DFT results

Random vacancies on the Al sublattice of Al2Cu (I4/mcm) (c = 2.9/100 per lattice site, or 4% relative to Al sites only) was studied in DFT (PBEsol), where its typical nearest-neighbour Cu–Cu separation equals 2.39 Å, its typical separation of Cu from its nearest Al neighbour equals 2.54 Å and its typical nearest-neighbour Al–Al separation equals 2.70 Å.